[GGA-PBEsol] Hf4Ir3Cu [I4/mmm], Mn substituting for Ir (8-fold site), 1 in 12: DOS within ~0.4 eV of E_F = 0.590 states/eV per atom
[r²SCAN] LaPtAs [P6₃/mmc], Al_As center, 1 in every 12 substituted: DOS within ~0.4 eV of E_F = 0.308 states/eV per atom
[HSE06] (0 1 0) PtPd₅Cu₆ surface [Cmmm], thickness t = 18.9 Å: calculated band gap = 0.00 eV
[HSE06] La₃B₂N₄, (100)-oriented film, ca. 7 Å thick, outermost lanthanum exchanged for yttrium: calculated band gap = 0.00 eV
[HSE06] Na₄H₄ClF₇ [Cm]: V/N = 12.5 A^3/atom
[HSE06] Sc₄As₂SeS [P2/m], Br_S center, 1 in every 4 substituted: DOS within ~0.4 eV of E_F = 0.346 states/eV per atom
[r²SCAN] CsRbPb2Br6 [P4/mmm]: V/N = 41.7 A^3/atom
[HISS+SOC] CaMgAu2 [P4/mmm], (110) surface, 7.2 Å film: calculated band gap = 0.00 eV
[GGA-PBEsol] In2Ga6As5Sb3 [P3m1], Sn substituting for Sb (next to 1 Ga and 3 In), 1 in 9: energy of substitution = 0.28 eV
[r2SCAN+D3(BJ)] MgSn₇O₈ [Amm2], free-standing 2D crystal, 2-layer slab: cleavage energy E_cl = 0.48 J m⁻²
[PBEsol+D3(BJ)] In₄Al₃P₆As [R3m], neutral P_In center (site 2 of 4), 42-site supercell, all Δμ = 0 relative to the elemental phases (remark: doubtful: it includes the strain energy of another functional's geometry): energy of formation = 2.22 eV
[RPA@r2SCAN] V₃W₅ [Im3̄m]: formation energy = -0.06 eV/atom